crystal  case  method  site-projected magnetic moment of the Ge (atomic spheres) at 153.13 fs [μB]  site-projected magnetic moment of the Ge (atomic spheres) at 193.26 fs [μB]
clean Si$_{0.5}$Ge$_{0.5}$(100) with the p(2×2) buckled-dimer reconstruction  recoil ejection of Ge from the surface, kick 50° from the outward normal at a random open azimuth to the Ge atom, which has 2 Ge-Ge and 1 Ge-Si bonds to the surface and is outermost, 1.22 nm² cell at 0 K, one trajectory after a recoil of 11.74 eV  r2SCAN molecular dynamics  0.68  0.72